DFT results

With r2SCAN+rVV10, we obtain for K3AlBi2 (No. 72) a nearest-neighbour bond length d(Al–Bi) of 2.83 Å and a nearest-neighbour bond length d(K–Bi) of 3.50 Å. Calculations on DyCoGa (No. 62) with r²SCAN yield a nearest-neighbour bond length d(Co–Ga) of 2.45 Å and a nearest-neighbour bond length d(Dy–Co) of 2.84 Å.